Mn3FeGe2F12 (C2) was studied in PBEsol, where its total magnetic moment per atom equals 1.06 μ_B/atom. PtCo3Pd (Imm2) (on the lattice of FeCo3Pd) was studied in SCAN+rVV10, where its total magnetic moment per atom equals 1.28 μ_B/atom. Within PBEsol0, Mn3B7O13Br (F-43c) (spins parallel) is found to have a total magnetic moment per atom of 0.62 μ_B/atom. ZrCrNb2C4 (C2/m) was studied in r2SCAN, where its total magnetic moment per atom equals 0.28 μ_B/atom. YTi4Mn5 (P4/mmm) was studied in PBEsol, where its total magnetic moment per atom equals 0.46 μ_B/atom. CuTiO3 (Pnma) was studied in PBEsol, where its total magnetic moment per atom equals 0.20 μ_B/atom. Within PBEsol, La2NiSnO6 (P4/mmm) (at 1.5 GPa) is found to have a total magnetic moment per atom of 0.05 μ_B/atom. Co3Cu5 (Pmm2) was studied in HSE06, where its total magnetic moment per atom equals 0.74 μ_B/atom. La2CoO4 (Cmce) was studied in PBEsol, where its total magnetic moment per atom equals 0.22 μ_B/atom. Within SCAN+rVV10, Mn2Rh4NiPd (Cmmm) is found to have a total magnetic moment per atom of 0.90 μ_B/atom. CaLaFe4Pb4 (P4/mmm) was studied in vdW-DF2, where its total magnetic moment per atom equals 1.06 μ_B/atom. Within r2SCAN, CdMnSSe (Pmm2) is found to have a total magnetic moment per atom of 1.25 μ_B/atom. Within LMBJ, MgVI4 (C2/m) (spins parallel) is found to have a total magnetic moment per atom of 0.50 μ_B/atom. Within PBEsol, Cr3Te2Se2 (C2/m) is found to have a total magnetic moment per atom of 1.42 μ_B/atom. Within EV93, NaMnSb2 (P4/nmm) is found to have a total magnetic moment per atom of 0.00 μ_B/atom. Within vdW-DF2, RbNaRhF6 (P312) is found to have a total magnetic moment per atom of 0.11 μ_B/atom.